Neutral Niᵢ in hexagonal yttrium nickel telluride Y₂Ni₂Te (No. 187) (35-atom cell) was studied in DFT (r2SCAN), where its displacement d_max of the most displaced host atom equals 0.128 Å.

Neutral Cuᵢ in orthorhombic indium gallium phosphide In₃Ga₂P₅ (No. 44) (30-atom cell) was studied in DFT (r2SCAN), where its displacement d_max of the most displaced host atom equals 0.081 Å.

Neutral Asᵢ in orthorhombic strontium arsenide SrAs (No. 71) (32-atom cell) was studied in DFT (r2SCAN), where its displacement d_max of the most displaced host atom equals 0.122 Å.

Within DFT (r2SCAN), neutral Cᵢ in monoclinic hafnium zirconium niobium nitride Hf₃Zr₃Nb₂N₈ (No. 12) (48-atom cell) is found to have a displacement d_max of the most displaced host atom of 0.336 Å.

Within DFT (r2SCAN), neutral V_Sn (site 1 of 3) in trigonal Pb₃Sn₃SSe₅ (No. 156) (36-atom cell) (remark: doubtful: the cells may differ in a second way, such as a distortion that only some of them made, so their differences needn't come from the stated change) is found to have a displacement d_max of the most displaced host atom of 0.298 Å.

Neutral Hᵢ in rhombohedral magnesium nickel oxide MgNiO₃ (No. 148) (40-atom cell) was studied in DFT (r2SCAN), where its displacement d_max of the most displaced host atom equals 0.359 Å.

Within DFT (r2SCAN), neutral Hgᵢ in tetragonal magnesium cadmium mercury telluride MgCdHgTe₃ (No. 115) (24-atom cell) is found to have a displacement d_max of the most displaced host atom of 1.929 Å.

Neutral Scᵢ in rhombohedral magnesium yttrium scandium selenide MgY₃Sc₃Se₈ (No. 166) (30-atom cell) was studied in DFT (r2SCAN), where its displacement d_max of the most displaced host atom equals 0.119 Å.

Neutral Nᵢ in orthorhombic In₆NP₅ (No. 25) (24-atom cell) was studied in DFT (r2SCAN), where its displacement d_max of the most displaced host atom equals 0.634 Å.

Neutral V_Se (next to 1 Be) in monoclinic magnesium beryllium selenide MgBeSe₂ (No. 8) (48-atom cell) was studied in hybrid DFT (HSE06), where its displacement d_max of the most displaced host atom equals 0.440 Å.

Within hybrid DFT (HSE06), a neutral O interstitial in MnWO4 (Cmcm) (36-atom cell) (remark: not the ground state; doubtful: the result may have an error that comes from the set-up or the analysis) is found to have a displacement d_max of the most displaced host atom of 2.391 Å.

Neutral Nᵢ in rhombohedral chromium titanium niobium nitride CrTi₂NbN₄ (No. 160) (32-atom cell) was studied in DFT (r2SCAN), where its displacement d_max of the most displaced host atom equals 0.261 Å.

Within DFT-PBEsol, neutral Oᵢ in monoclinic intermetallic FeIr₂ (No. 11) (24-atom cell) is found to have a displacement d_max of the most displaced host atom of 0.248 Å.

Within DFT (r2SCAN), neutral Oᵢ in trigonal TlGeVCl₆ (No. 149) (27-atom cell) is found to have a displacement d_max of the most displaced host atom of 1.724 Å.

Neutral V_C (site 4 of 4) in triclinic Sn₂Si₅C₄Ge₃ (No. 1) (28-atom cell) was studied in DFT (r2SCAN), where its displacement d_max of the most displaced host atom equals 0.657 Å.

Within hybrid DFT (HSE06), neutral V_O in rhombohedral calcium rhodium iron oxide Ca₃RhFeO₆ (No. 167) (44-atom cell) is found to have a displacement d_max of the most displaced host atom of 0.243 Å.